Computed values

We ran r2SCAN+rVV10 on rev-vdW-DF2 geometries on an ordered monolayer of the phosphonic acid C4H11O3P (R-PO(OH)2 → RPO3* + H2, R = butyl) on bare Ag(111) substrate (molecular coverage 4.63 nm⁻², 1 per periodic cell) (remark: not checked against measurements) and found that its reaction energy per molecule (from the uncoated surface and the gas, negative if favourable) is -0.19 eV and its work function of the uncoated surface is 4.53 eV.
We ran r2SCAN+rVV10 on rev-vdW-DF2 geometries on an ordered monolayer of the thiol C8H18S (R-SH → RS* + ½ H2, R = octyl) on bare tetragonal W2N(001), of the β-Mo2N type (5.46 molecules per nm², 1 per cell) (remark: not checked against measurements; the uncoated surface has a lower, rebuilt form) and found that its reaction energy per molecule (from the uncoated surface and the gas, negative if favourable) is -3.01 eV.